Calculated properties

1. VRu3 (Pm-3m): MS-PBEl ΔE<sub>f</sub> -0.10 eV/atom
2. WSn<sub>3</sub>S<sub>5</sub>Se<sub>3</sub> (Cm, no. 8): PBEsol ΔE<sub>f</sub> -0.37 eV/atom
3. Sc<sub>3</sub>As<sub>2</sub>Te (P-3m1, no. 164): LAK ΔE<sub>f</sub> -1.36 eV/atom
4. Mo<sub>6</sub>SnSi (P4/mmm, no. 123): r2SCAN ΔE<sub>f</sub> 0.12 eV/atom